clean Si(001)-2×1, strained by −1.5% in its plane, reaction Sn (adatom) + Si (top layer) → Sn (top layer) + Si (adatom) (incorporation of an adatom), 2.29 nm² cell; r²SCAN+rVV10; bond length averaged over the Sn adatom's bonds to the host lattice: 2.72 Å; avg. Sn-host bond distance (top-layer site): 2.68 Å